## the reaction cyclo[CH(SiH)CHCHCHCH]* → (Cp)* + SiH* on Si-terminated tetragonal MoSi2(112)
r2SCAN+rVV10//rev-vdW-DF2 results
remark: not checked against measurements; the surface itself rearranges
reaction energy at infinite separation of the adsorbed species: 0.13 eV

## splitting of surface-bound NO into adsorbed nitrogen and oxygen atoms on Si-terminated tetragonal WSi₂(112)
optB88-vdW//rev-vdW-DF2 results
remark: not checked against measurements; the surface itself rearranges
reaction energy at infinite separation of the adsorbed species: -2.69 eV

## loss of one H atom from adsorbed CH₃NH to the surface, forming CH₃N* and H*, on Al-terminated CuAl₂(001) (θ phase)
rev-vdW-DF2 results
remark: not checked against measurements
reaction energy at infinite separation of the adsorbed species: -0.19 eV

## the reaction Rh(cyclo[CCH2CH2CHCHCH2CH2CH])(Cp)* → Rh(Cp)* + cyclo[CCH2CH2CHCHCH2CH2CH]* on Rh(211)
RPBE//rev-vdW-DF2 results
remark: this method puts whole depositions too far uphill
reaction energy at infinite separation of the adsorbed species: -0.41 eV

## the reaction TaI5* → TaI4* + I* on Al-terminated Al3Ta(110)
optB88-vdW//rev-vdW-DF2 results
remark: this method puts whole depositions too far uphill
reaction energy at infinite separation of the adsorbed species: -1.31 eV

## reaction PhMe* → cyclo[C(CH2)CHCHCHCHCH]* + H* on Mo(110)
rev-vdW-DF2 results
remark: not checked against measurements
reaction energy at infinite separation of the adsorbed species: -0.77 eV

## reaction NiCp(NO)* + O* → Ni(cyclo[CCHCHCHCH])(NO)* + OH* on Ni(111)
RPBE//rev-vdW-DF2 results
remark: this method puts whole depositions too far uphill; a ligand is bound by another atom than usual
reaction energy at infinite separation of the adsorbed species: 0.39 eV

## O-transfer step from adsorbed CH₃C(O)₂N to the Cu(111) surface, CH₃C(O)₂N* → CH₃C(O)N* + O*
r2SCAN+rVV10//rev-vdW-DF2 results
remark: not checked against measurements
reaction energy at infinite separation of the adsorbed species: -1.36 eV

## F-terminated Si(100)-(2×1), one F per dimer atom, etch step (*Si)2(*SiF)SiF + H(g) → (*Si)2SiHF + *SiF• (H• breaking the Si-Si dimer bond), 1.18 nm² cell
r2SCAN+rVV10 results
remark: not checked against measurements
product energy with respect to the separated reactants: -1.46 eV

## dissociation of adsorbed TiNBr₂ into adsorbed TiNBr and Br on the N/Ti-terminated TiN(100) surface
optB88-vdW//rev-vdW-DF2 results
remark: this method puts whole depositions too far uphill
reaction energy at infinite separation of the adsorbed species: 1.08 eV

## reaction RuCp(CO)* → Ru(CO)* + (Cp)* on Ru(10-11)
optB88-vdW//rev-vdW-DF2 results
remark: this method puts whole depositions too far uphill
reaction energy at infinite separation of the adsorbed species: 0.01 eV

## reaction C₂H₅* + O* → CH₃CH* + OH* on the Co(0001) surface
optB88-vdW//rev-vdW-DF2 results
remark: not checked against measurements
reaction energy at infinite separation of the adsorbed species: 0.13 eV

## β-ZrF4(100), ligand transfer F* + AlCl(CH3)2 → CH3* + AlFCl(CH3), which hands CH3 to a top Zr atom (originally bonded to 6 F; already with 2 CH3 in place of as many F), 1.54 nm² cell
RPBE//r2SCAN+rVV10 results
remark: not checked against measurements; the ligand ends on another atom
reaction energy from the separated reactants to the separated products: 1.30 eV
desorption energy of the volatile product: -0.32 eV

## the reaction CH2C* → CHC* + H* on Si-terminated TiSi(210) (axes b < c < a)
r2SCAN+rVV10//rev-vdW-DF2 results
remark: not checked against measurements
reaction energy at infinite separation of the adsorbed species: 0.31 eV

## a-Si₃N₄ slab terminated by NH₂ (4.3 nm⁻²) and NH (4.3 nm⁻²), reaction [C6H4N3]* + Ru(tmm)(CO)3 → [C6H4N3]Ru(tmm)(CO)2* + CO (Ru(tmm)(CO)3 = tricarbonyl(trimethylenemethane)ruthenium) at a full inhibitor layer of benzotriazole (bound by benzotriazole + NH2* → C6H4N3* + NH3; 3.4 per nm²), less one molecule per cell,, 1.16 nm² cell
ωB97M-V//r2SCAN+rVV10 results
remark: not checked against measurements; its edge-sharing tetrahedra may be unusually reactive; one patch of a glass that a learned potential made; the slab has a lower form
final-state energy with products adsorbed, relative to reactants at infinite separation: 0.32 eV
reaction energy from the separated reactants to the separated products: 0.33 eV

## the reaction CO* → C* + O* on Si-terminated IrSi(011) (axes b < a < c)
optB88-vdW//rev-vdW-DF2 results
remark: not checked against measurements
reaction energy at infinite separation of the adsorbed species: 1.86 eV